Calculations on P_Se in ordered Mg0.125Zn0.875Se (F-43m, #216) (ordered alloy, 16e site, 3 Zn + 1 Mg neighbours at a mean 2.47 Å) with DD-RSH-CAM yield a distance from the P atom to its nearest neighbour, Zn (charge +1) of 2.36 Å, a displacement of the P atom from the lattice site (charge +1) of 0.81 Å, a distance from the P atom to its nearest neighbour, Zn (charge 0) of 2.35 Å, a displacement of the P atom from the lattice site (charge 0) of 0.17 Å, a distance from the P atom to its nearest neighbour, Zn (charge -1) of 2.30 Å and a displacement of the P atom from the lattice site (charge -1) of 0.04 Å.
Calculations on P_Se in ordered Mg0.5Zn0.5Se (P-4m2, #115) (ordered alloy) with HSE06 yield a distance from the P atom to its nearest neighbour, Zn (charge 0) of 2.34 Å and a displacement of the P atom from the lattice site (charge 0) of 0.13 Å.